First-principles data

MgLa2PtO6 (space group P21/c), (010) surface, 8.5 Å film | HSE06 | mean distance to the nearest neighbour: 2.052 Å | distance between the film's outermost nuclei: 7.582 Å | shortest distance between two atoms: 1.913 Å
YCo2BGe (space group No. 107), (100)-oriented surface, film thickness 5.6 Å | HSE06 | density of states within about 0.2 eV of the Fermi level: 0.450 states/eV per atom